a-InGaZnO$_4$ (low density, 5.53 g/cc), Ga atom (neighbours O at 1.82, 1.85 and 1.87 Å; H at 1.60 Å; nearest metal Zn at 2.88 Å; 1.6 Å from the defect) at an O vacancy holding two H (charge +2; as one H on metal and a hydroxyl; the missing O was bonded to 1 In and 2 Ga; nearest metals Ga at 1.7 Å, In at 2.2 Å, Ga at 2.5 Å, Zn at 3.0 Å and Ga at 3.5 Å) by HSE06 on r2SCAN geometries (remark: such values missed their lab check; a learned potential made the glass) => quadrupole coupling C_Q of ⁷¹Ga 14.1 MHz, field-gradient asymmetry η 0.73